First-principles data

With r2SCAN on r2SCAN+rVV10 geometries, we obtain for a surface W atom (bonded to O and 10 W, and to N of the adsorbate; 1.0 Å below the adsorbate-free surface's top heavy atom; one of 2 alike) beside the adsorbed product of the step Hf(NMe2)4 → Hf(NMe2)3* + NMe2* on W(110) with half a monolayer of O adsorbed at three-fold hollows in a (2×1) pattern (surface concentration Γ = 0.88 nm⁻²) (remark: the product may have lower forms) a ground-state partial charge on W from Bader analysis of 0.45 e and a QTAIM charge of W in the presence of the core hole, including the hole's charge of -0.12 e.